Task: estimate the DFT-PBEsol result for tetragonal Al3CuCo2 in P4/mmm.
Answer: DOS near EF (about ±0.2 eV) 0.411 states/eV per atom

Q: What does DFT-r2SCAN give for cubic SnCu4Sc in F-43m?
A: The DOS near EF (about ±0.2 eV) is 0.658 states/eV per atom.

Task: estimate the WC result for trigonal Bi2In2Au5 in P-3m1.
Answer: DOS near EF (about ±0.2 eV) 0.426 states/eV per atom

Q: What does PBEsol+SOC give for orthorhombic NiPt2Pd3Fe2 in Amm2 (under uniaxial strain of -4.5% in the [010] direction)?
A: The DOS near EF (about ±0.2 eV) is 0.969 states/eV per atom, the maximum site-projected spin moment is 2.869 μB and the max. abs. orbital moment on a single atom is 0.069 μB.